Simulation summary

At the r2SCAN+U level, BaPrMn2O5 (P4/mmm) shows a formation energy per atom of -2.78 eV/atom.

According to DFT (r2SCAN), BiSrO3 (C2/c, no. 15) has an electronic dielectric constant of 6.64, an ionic contribution to the dielectric constant of 19.8, a RI of 2.58, a birefringence δ of 0.116, a below-bandgap Fresnel reflectance of 0.194 and an α_e of 12.2 Å³ per formula unit.

According to r2SCAN+rVV10, W2VSe2S4 (P3m1, no. 156) (remark: has imaginary modes; without LO-TO splitting) has a highest optical phonon frequency at Γ of 433 1/cm.

At the DFT (r2SCAN) level, Zr3O (R32, no. 155) (remark: without LO-TO splitting) shows a highest optical phonon frequency at Γ of 436 1/cm.

At the r2SCAN + spin-orbit coupling level, Zn4(P2S6)3 (C2/m) shows a carrier concentration n = p in the undoped material at 900 K of 1.9e+15 per cm³.

According to DFT (r2SCAN), AgNi3CaB (P6/mmm, no. 191) has a λ of 0.16, a proportion of the total e-ph coupling strength λ carried by the three lowest-lying branches of 12 %, a superconducting critical temperature T_c of 0.00 K, an anisotropic superconducting transition temperature of 0.00 K, a renormalized Sommerfeld coefficient γ_0(1 + λ_ep) of 4.8 mJ/(K² mol of formula units) and a Fermi-level density of states g(E_F) summed over spin of 0.29 per eV per atom.

At the DFT (r2SCAN) level, Si3C (P-4m2, no. 115) shows a DOS-weighted average phonon frequency ω_av of 417 1/cm, a T_D derived from the average phonon frequency of 801 K, a max. phononic bandgap width of 0 1/cm, an E_ZPE of 77.6 meV atom⁻¹ and a gravimetric heat capacity at constant volume (298 K) of 0.734 kJ/(kg K).

At the r2SCAN+rVV10 and r2SCAN level, MgSr2SbAs (Cmc2_1, no. 36) (remark: signs depend on the cell's orientation) shows a piezo constant e15 of 0.03 C m⁻², a piezo constant e24 of -0.35 C m⁻², a piezo constant e31 of 0.17 C m⁻², a piezo constant e32 of -0.40 C m⁻² and a piezo constant e33 of 0.16 C m⁻².